Simulation summary

r2SCAN run on Ti4CrRh3 (P4/mmm) finished: bulk modulus B_0 = 184 GPa
r2SCAN+rVV10 run on C8H20CdI4N2 (#13) finished: cell volume per atom = 12.7 Å^3/atom
r2SCAN+rVV10 run on Rb2AuI8 (C2/m) finished: DOS at E_F with SOC = 0.15 per eV per atom
r2SCAN run on La2Ir3Ga (#166) finished: n(Ga 4s) per atom summed over filled states = 1.1, E_F-referenced center of mass of the occupied Ga 4s partial DOS = -7.56 eV, n(Ga 4p) per atom summed over filled states = 2.2, E_F-referenced center of mass of the occupied Ga 4p partial DOS = -3.43 eV
r2SCAN run on CeGdPt6 (#123) finished: worst-axis ρ_0λ = 24.4 ×10⁻¹⁶ Ω m²
HSE06 run on Ba2ScPuO6 (#225) finished: calculated smallest direct gap = 2.70 eV
r2SCAN run on Hf3ZrRu4 (#47) finished: DOS at E_F with SOC = 0.18 per eV per atom, SOC-corrected cohesive energy = 6.84 eV/atom
r2SCAN+U run on NiV2O4(SeO3)2 (#2) finished: cell volume per atom = 12.0 Å^3/atom